{"compound": "amorphous Sn54Ga30In16 oxide", "method": "r2SCAN with HSE06's shift", "remark": "a learned potential made the glass", "calculated E_Tauc [eV]": 2.433, "RI at 633 nm": 2.037}
{"compound": "a-Al24.3Si6Hf3.7Zr3.4O62.6", "method": "r2SCAN+rVV10", "remark": "a learned potential made the glass", "mass density [g/cm^3]": 4.05}
{"compound": "a-SiN0.471 (2.447 g/cc)", "method": "r2SCAN+rVV10", "remark": "a learned potential made the glass; this method failed its lab check; its conductivities tend to be low", "thermal conductivity at 600 K from Allen-Feldman theory [W m⁻¹ K⁻¹]": 0.955}
{"compound": "a-Ta2O5", "system": "N at an interstitial site, mean over sites, Fermi level at the valence band's top, against N2 molecules", "method": "r2SCAN", "remark": "the same calculation in HSE06 failed its lab check; a learned potential made the glass", "formation energy for q = +1 [eV]": 1.67, "formation energy for q = 0 [eV]": 3.32, "formation energy for q = -1 [eV]": 5.56, "formation energy for q = -2 [eV]": 7.97, "formation energy for q = -3 [eV]": 9.69}
{"compound": "amorphous Ti39Al30W25Ta6", "method": "r2SCAN", "remark": "a learned potential made the glass; some cells are partly ordered; not converged", "absolute Seebeck coefficient at 300 K [μV/K]": 0.5}
{"compound": "a-Si–Al–Sc–Y–O–N (13.4 at.% Si, 8.8 at.% Al, 8.8 at.% Sc, 7.3 at.% Y, 57.5 at.% O and 4.3 at.% N)", "method": "r2SCAN", "remark": "a learned potential made the glass", "calculated Eg including tail states [eV]": 3.882}
{"compound": "a-GeSbS (atomic ratio Ge:Sb:S = 18:47:35)", "method": "r2SCAN+rVV10", "remark": "a learned potential made the glass", "mass density [g/cm^3]": 4.771, "Young's modulus [GPa]": 28.826, "average coordination number": 2.883, "bond length averaged over all bonds [angstrom]": 2.599, "formation energy [eV/atom]": -0.063}
{"compound": "amorphous La63Ti37 oxide", "method": "r2SCAN+rVV10", "remark": "a learned potential made the glass; this method failed its lab check; its conductivities tend to be low", "thermal conductivity (Allen-Feldman, 300 K) [W m⁻¹ K⁻¹]": 0.773, "thermal diffusivity (300 K) [mm²/s]": 0.346}
{"compound": "amorphous Al2O3", "system": "interstitial Zn", "method": "HSE06", "remark": "this method missed its lab check; a learned potential made the glass", "σ of the vertical level E − EV over sites, q = +1 → +2 [eV]": 0.39, "σ of the vertical level E − EV over sites, q = +1 → 0 [eV]": 0.21, "σ of the vertical level E − EV over sites, q = 0 → +1 [eV]": 0.41}
{"compound": "a-Si2N2O", "system": "Te substituting for Si, mean over sites", "method": "HSE06", "remark": "this method missed its lab check in oxides; a learned potential made the glass; often inside a band", "ε_vert(0→-1) − E_VBM [eV]": 4.34, "0 → -1 charge transition level below the conduction band bottom, atoms fixed in the relaxed structure of charge state 0 [eV]": 0.34}
{"compound": "a-Si–Al–O–N (21.8 at.% Si, 14.5 at.% Al, 60.5 at.% O and 3.2 at.% N)", "method": "r2SCAN+rVV10", "remark": "a learned potential made the glass", "harmonic specific heat at 100 K [J/g·K]": 0.251, "harmonic specific heat at 150 K [J/g·K]": 0.409, "harmonic specific heat at 200 K [J/g·K]": 0.545, "harmonic specific heat at 250 K [J/g·K]": 0.659, "harmonic specific heat at 300 K [J/g·K]": 0.753, "harmonic specific heat at 400 K [J/g·K]": 0.893}
{"compound": "Al0.4Hf0.38La0.22O1.69 glass", "method": "r2SCAN+rVV10", "remark": "a learned potential made the glass", "minimum thermal conductivity κ_min at 300 K from the Cahill model [W m⁻¹ K⁻¹]": 0.96, "Cahill–Pohl κ_min in the high-temperature limit [W m⁻¹ K⁻¹]": 1.1, "longitudinal acoustic velocity [km s⁻¹]": 5.18, "shear sound velocity [km s⁻¹]": 2.71}
{"compound": "a-GeSeS (atomic ratio Ge:Se:S = 24:65:11)", "method": "r2SCAN+rVV10", "remark": "a learned potential made the glass", "mass density [g/cm^3]": 3.987, "Young's modulus [GPa]": 14.813, "average coordination number": 2.480, "bond length averaged over all bonds [angstrom]": 2.350, "formation energy [eV/atom]": -0.143}
{"compound": "a-Hf–Al–O–N (23.2 at.% Hf, 16.8 at.% Al, 36.6 at.% O and 23.4 at.% N)", "method": "r2SCAN+rVV10", "remark": "a learned potential made the glass", "mass density [g/cm^3]": 7.632, "Young's modulus [GPa]": 164.803, "average number of nearest neighbors per cation": 5.234, "bond length averaged over all bonds [angstrom]": 2.035, "formation energy [eV/atom]": -2.696}
{"compound": "a-Ta18.2Ga9.9Hf3.8O68.1", "method": "r2SCAN with HSE06's shift", "remark": "a learned potential made the glass", "calculated E_Tauc [eV]": 4.942, "RI at 633 nm": 2.011}
{"compound": "a-Hf22Si11.3O66.7", "method": "r2SCAN+rVV10", "remark": "a learned potential made the glass", "average Born effective charge of Hf [e]": 4.74, "average Born effective charge of O [e]": -2.16, "average Born effective charge of Si [e]": 3.53}
{"compound": "a-SbTeS (atomic ratio Sb:Te:S = 15:20.4:64.6)", "method": "a learned potential", "mass density [g/cm^3]": 3.802, "atomic number density ρ0 [atoms/nm³]": 35.226}
{"compound": "a-GaGeTe (atomic ratio Ga:Ge:Te = 29:26:45)", "method": "r2SCAN+rVV10", "remark": "a learned potential made the glass", "mass density [g/cm^3]": 5.405, "Young's modulus [GPa]": 39.605, "average coordination number": 3.400, "bond length averaged over all bonds [angstrom]": 2.632, "formation energy [eV/atom]": -0.120}
{"compound": "a-SbS (atomic ratio Sb:S = 57:43)", "method": "r2SCAN+rVV10", "remark": "a learned potential made the glass; this method failed its lab check; its conductivities tend to be low", "thermal conductivity at 100 K from Allen-Feldman theory [W m⁻¹ K⁻¹]": 0.152, "thermal conductivity at 150 K from Allen-Feldman theory [W m⁻¹ K⁻¹]": 0.166, "thermal conductivity at 200 K from Allen-Feldman theory [W m⁻¹ K⁻¹]": 0.173, "thermal conductivity at 250 K from Allen-Feldman theory [W m⁻¹ K⁻¹]": 0.176, "thermal conductivity at 400 K from Allen-Feldman theory [W m⁻¹ K⁻¹]": 0.181, "thermal conductivity at 500 K from Allen-Feldman theory [W m⁻¹ K⁻¹]": 0.182}
{"compound": "amorphous Zr68Al32 oxide", "method": "r2SCAN+rVV10", "remark": "a learned potential made the glass", "minimum thermal conductivity κ_min at 300 K from the Cahill model [W m⁻¹ K⁻¹]": 1.1, "Cahill–Pohl κ_min in the high-temperature limit [W m⁻¹ K⁻¹]": 1.4, "longitudinal acoustic velocity [km s⁻¹]": 6.35, "shear sound velocity [km s⁻¹]": 3.28}
{"compound": "a-Si–Mg–O–N (29.3 at.% Si, 13.2 at.% Mg, 28.7 at.% O and 28.7 at.% N)", "method": "r2SCAN+rVV10", "remark": "a learned potential made the glass", "average Born effective charge of Mg [e]": 2.06, "average Born effective charge of N [e]": -2.23, "average Born effective charge of O [e]": -1.90, "average Born effective charge of Si [e]": 3.12}
{"compound": "a-AlN", "system": "Au substituting for Al, mean over sites", "method": "HSE06", "remark": "this method failed its lab check in oxides; a learned potential made the glass; only 3 of 6 sites gave a value", "effective U for charge state 0 [eV]": 0.92}
{"compound": "amorphous Si79Al21 oxynitride with 70% N", "method": "r2SCAN+rVV10", "remark": "a learned potential made the glass", "ion-clamped dielectric constant": 3.58, "εs": 7.70}
{"compound": "a-In18.9Si8.9W6.5O65.7", "method": "r2SCAN+rVV10", "remark": "a learned potential made the glass", "mass density [g/cm^3]": 5.687, "Young's modulus [GPa]": 80.631, "average number of nearest neighbors per cation": 5.059, "bond length averaged over all bonds [angstrom]": 1.983, "formation energy [eV/atom]": -2.210}